Calculated properties

r2SCAN run on interstitial hydrogen in amorphous indium silicon oxide (In:Si = 14:1), q = -1, d(H–In) = 1.87, 2.08, 2.44 Å, shortest d(H–O) = 2.30 Å (remark: a learned potential made the glass; this method's wavenumbers just missed their lab check) finished: highest H vibrational frequency in the harmonic approximation = 1478 1/cm, net Bader charge of H = -0.48 e
r2SCAN run on interstitial H in amorphous In-Al-Zn-O with an In:Al:Zn atomic ratio of 3:1:2, q = -1, H–Zn = 1.57 and 1.66 Å, nearest O at 2.31 Å from H (remark: a learned potential made the glass; this method's wavenumbers just missed their lab check) finished: highest H vibrational frequency in the harmonic approximation = 1853 1/cm, net Bader charge of H = -0.40 e
r2SCAN run on one H sitting in an O vacancy of amorphous In-Sb oxide having In:Sb = 5:1, total charge +1, r(Sb–H) = 1.74 Å, r(H···O) = 2.45 Å to the nearest O (remark: a learned potential made the glass; this method's wavenumbers just missed their lab check) finished: highest H vibrational frequency in the harmonic approximation = 1770 1/cm, net Bader charge of H = -0.40 e
r2SCAN run on interstitial H in amorphous In-Sn-Zn oxide (In:Sn:Zn = 4:1:1), charge -1, with H bonded to In at 1.90 Å, In at 1.92 Å, and 2.75 Å from the nearest O (remark: a learned potential made the glass; this method's wavenumbers just missed their lab check) finished: highest H vibrational frequency in the harmonic approximation = 1526 1/cm, net Bader charge of H = -0.45 e